Calculated properties

## Ti2NaSbO6 [P4mm]
r2SCAN meta-GGA results
hole eff. mass (ab plane): 0.52 m_e
effective hole mass along the crystallographic c axis: 1.2 m_e

## SrNiOsO6 [P312]
r2SCAN+U results
hole eff. mass (ab plane): 2.3 m_e
effective hole mass along the crystallographic c axis: 14 m_e